DFT results

MnFe2Co4Ni5 (#47) (under uniaxial strain of +3.6% in the [001] direction, other dimensions fixed) was studied in DFT-PBEsol, where its total magnetic moment per atom equals 1.43 μB/atom.
Fe2CoMn (P4/mmm) was studied in revTPSS, where its total magnetic moment per atom equals 1.93 μB/atom.
La2FeAlO6 (#148) was studied in DFT-HSE06, where its total magnetic moment per atom equals 0.10 μB/atom.
Sr2MnSeO6 (#12) was studied in DFT-r2SCAN, where its total magnetic moment per atom equals 0.00 μB/atom.
SrCoIn4 (#51) was studied in DFT-PBE, where its total magnetic moment per atom equals 0.00 μB/atom.
Within SCAN, Fe3CoB4 (#44) (ε_[100] = -0.5%, uniaxial) is found to have a total magnetic moment per atom of 0.60 μB/atom.
Within DFT-PBE, Cr2O3 (R-3c) (+1% biaxial strain in the (11-20) plane, other dimensions held) is found to have a total magnetic moment per atom of 0.00 μB/atom.
TiPd6Ge3Si3 (P3m1) was studied in RPBE (remark: not the ground state), where its total magnetic moment per atom equals 0.08 μB/atom.
Within DFT-r2SCAN, WVS2Te2 (#187) (constrained to the WMoS2Te2 lattice) is found to have a total magnetic moment per atom of 0.17 μB/atom.
Within revPBE, CaLa2CrO6 (#148) is found to have a total magnetic moment per atom of 0.20 μB/atom.
Within DFT-PBE, Fe2VAs3 (Pm) is found to have a total magnetic moment per atom of 0.08 μB/atom.
Within DFT-PBE, Fe2CoNi (P2/m) (-2.4% biaxial strain in the (100) plane) is found to have a total magnetic moment per atom of 1.90 μB/atom.